Relaxed structures from a DFT study of a free-standing (001) film of 6 cation layers cut from monoclinic (P21/c) Hf0.5Zr0.5O2; Hf and Zr in alternate planes, with 2 × (O added as a peroxide) on each face per 27 Å² cell

They can include metastable forms, forms that only their symmetry keeps from distorting, and reference structures, such as a clean host or a free molecule. Many lattices were held, and may come from another functional. Learned potentials proposed many of the starting structures, and made any amorphous part.

A film (6 Hf, 28 O and 6 Zr atoms), relaxed in r2SCAN+rVV10:
40
Lattice="5.1087 0 0 0 5.2076 0 0 0 30.4" pbc="T T F"
O 0.374 3.975 7.024
O 4.609 1.083 7.273
O 3.518 2.104 7.385
O 1.643 4.05 7.759
Hf 2.997 0.298 8.345
Zr 0.108 2.736 8.601
O 1.62 1.438 9.168
O 3.668 3.967 9.579
O 4.044 1.299 9.953
O 0.929 3.595 10.452
Hf 2.526 2.396 10.906
Zr 4.809 4.989 11.277
O 1.294 1.022 11.74
O 3.219 3.897 12.242
O 3.655 1.345 12.554
O 0.487 4.247 13.132
Hf 2.13 0.236 13.529
Zr 4.363 2.828 13.923
O 0.894 1.631 14.336
O 2.791 3.938 14.887
O 3.24 1.282 15.185
O 0.051 3.565 15.78
Hf 1.7 2.39 16.16
Zr 3.937 4.995 16.556
O 0.474 0.987 16.967
O 2.374 3.885 17.513
O 2.812 1.33 17.836
O 4.742 4.257 18.392
Hf 1.267 0.234 18.81
Zr 3.521 2.833 19.173
O 0.056 1.647 19.614
O 1.939 3.896 20.09
O 2.379 1.239 20.544
O 4.367 3.695 20.954
Hf 0.875 2.565 21.382
Zr 3.135 4.978 21.871
O 4.832 1.056 22.239
O 1.297 4.193 22.725
O 2.372 3.149 22.759
O 3.912 0.872 23.376
